First-principles data

r2SCAN meta-GGA gives a free-standing [110] NW (diameter 0.42 nm) of TaC in #225 (wire stoichiometry Ta$_2$C$_2$, 4 atoms in the 1D unit cell) (remark: not checked against measurements; magnetic here, unlike the bulk, perhaps spuriously) an energy per atom relative to the bulk crystal at 0 K of 2.203 eV per atom and an effective surface energy γ$_{eff}$ at 0 K (excess energy per nominal area) of 3.36 J/m^2.
PBEsol on rescaled r²SCAN geometries predicts that a free-standing (111) slab, 2.84 nm thick, of Al$_2$Sc in #227 (slab of 25 atomic layers cleaved to leave Al 1.64 Å above the underlying Sc plane on each face) (remark: not checked against measurements) has an energy ΔE above the bulk crystal at T = 0 K with Al metal as the reservoir for atoms in excess of stoichiometry of 0.084 eV per atom and an E$_{excess}$/A$_{nominal}$ at 0 K (surplus atoms vs. metallic Al) of 1.07 J/m^2.
r2SCAN meta-GGA gives a free-standing (100) slab, 1.47 nm thick, of Cu$_3$Al in #59 (a shorter than b, 7 atomic layers) (remark: not checked against measurements) an energy per atom relative to the bulk crystal at 0 K of 0.153 eV per atom and an effective surface energy γ$_{eff}$ at 0 K (excess energy per nominal area) of 1.49 J/m^2.